DFT results

crystal & case & method & remark & log₁₀ of the net reaction rate per surface site (s⁻¹) at 150 °C, side reactions ignored & log₁₀ of the net reaction rate per surface site (s⁻¹) at 250 °C, side reactions ignored & log₁₀ of the net reaction rate per surface site (s⁻¹) at 350 °C, side reactions ignored & log₁₀ of the net reaction rate per surface site (s⁻¹) at 450 °C, side reactions ignored \\
\hline
dried amorphous SiO2, with strained, exposed Si and 1.4 free OH per nm² & reaction GeH4 → GeH3* + H* (with the H going to the surface's O, opening one of the surface's Si-O bonds), 1.45 nm² cell, gas at 10 Pa & transition-state theory on rev-vdW-DF2//r2SCAN+rVV10 & this method missed its lab check on sticking probabilities; one patch of a glass that a learned potential made; the slab has a lower form & -9.2 & -7.1 & -5.6 & -4.9 \\